Calculated properties

Pd2O3 (palladium(III) oxide) in Cmmm, #65, neutral missing Pd atom (V(Pd)) (site 2 of 3), 30-atom supercell; DFT (r2SCAN); near-Fermi-level density of states (DOS, window half-width ≈ 0.4 eV) 0.452 states/eV per atom
VMoGe4 in Cmme; DFT (LDA); near-Fermi-level density of states (DOS, window half-width ≈ 0.4 eV) 0.358 states/eV per atom
ZrNb2Si2C5 in P3m1, B substituting for C (next to 4 Nb), 1 in 20; r2SCAN+SOC; near-Fermi-level density of states (DOS, window half-width ≈ 0.4 eV) 0.253 states/eV per atom
Hf3Zr2S8Te2 in P-3m1; HISS; near-Fermi-level density of states (DOS, window half-width ≈ 0.4 eV) 0.155 states/eV per atom
Ti4GeSb7 in Pm, #6, neutral missing Sb atom (V(Sb)) (site 3 of 7), 24-atom supercell; DFT (r2SCAN); near-Fermi-level density of states (DOS, window half-width ≈ 0.4 eV) 0.513 states/eV per atom
Ta3Si5C8 in P3m1, #156, Nb at the Ta position (Nb(Ta)) (site 1 of 3), 11.1% Nb doping; rMS-RPBEl; near-Fermi-level density of states (DOS, window half-width ≈ 0.4 eV) 0.299 states/eV per atom
In3Al2As5 in C2/m, neutral In-on-Al antisite, 30-atom cell; r2SCAN+D4; near-Fermi-level density of states (DOS, window half-width ≈ 0.4 eV) 0.436 states/eV per atom
Nb6TaMo in Cmcm, #63; DFT (LDA); near-Fermi-level density of states (DOS, window half-width ≈ 0.4 eV) 1.260 states/eV per atom
NbFeB4 in P6/mmm, #191, Ru at the Fe position (Ru(Fe)), substituted fraction x = 1/4; HISS; near-Fermi-level density of states (DOS, window half-width ≈ 0.4 eV) 0.202 states/eV per atom
ZrW2MoN2 in P4mm, #99, B at the N position (B(N)) (next to 1 Mo and 5 W), 6.25% B doping; DFT (r2SCAN); near-Fermi-level density of states (DOS, window half-width ≈ 0.4 eV) 0.575 states/eV per atom
MoCo4 in C2/m, #12; DFT-PBEsol; near-Fermi-level density of states (DOS, window half-width ≈ 0.4 eV) 1.352 states/eV per atom; near-E_F spin polarization -19.23 %; shear modulus (VRH average) 120.4 GPa; Hill Young's modulus E_H 311.1 GPa; largest single-site spin moment (m_max) 0.945 Bohr magnetons; ν (Hill average) 0.292
La2Ni3IrSn4 in P-4m2; hybrid DFT (HSE06); near-Fermi-level density of states (DOS, window half-width ≈ 0.4 eV) 0.495 states/eV per atom